Q: What does PBE+D3 give for zincblende CdTe?
A: The calculated VBM–CBM gap is 0.76 eV.
Experimentally, CdTe (F-43m) has a band gap of 1.5 eV (zinc blende).

Q: What does HSEsol give for a (010) slab of AlIn₂ScN₄ (about 8 Å thick (on the ordered crystal's own axes))?
A: The electron affinity χ is 3.38 eV.

Q: What does DFT (PBE) give for hexagonal Ti₂PBr(112̄0) [P6̄m2] (5.0 Å film)?
A: The surface energy σ is 0.79 J/m2.

Q: What does DFT (PBEsol) give for orthorhombic AlCuRhNi [Pmm2]?
A: The lattice parameter a is 2.663 Å, the cell parameter along the b axis is 3.577 Å, the c-axis length is 5.133 Å, the ρ_calc is 8.563 g/cm³, the mean NN distance is 2.526 Å and the minimum interatomic distance is 2.514 Å.

Q: What does HSE06+D3(BJ) give for the (110) surface of zinc-blende SnC [F-43m] (7.1 Å film, hydrogen-capped)?
A: The VBM depth below vacuum is 5.08 eV.

Task: estimate the DFT (PBE) result for tetragonal Bi₂O₂Se(101) [I4/mmm] (3.7 Å film).
Answer: calculated VBM–CBM gap 1.56 eV

Q: What does DFT (r2SCAN) give for orthorhombic PtIrGeSi(100) [Pmn2₁] (3.6 Å film)?
A: The WF is 4.80 eV.

Q: What does PBE+D4 give for a sheet of GaS [R-3m] (3 layers)?
A: The electron affinity χ is 3.99 eV.